Simulation summary

* SiAsN (space group #198): SCAN (remark: doubtful: it includes the strain energy of another functional's geometry) enthalpy of mixing ΔH_mix from the Pa-3 end members SiN2 and SiAs2 431.8 meV per atom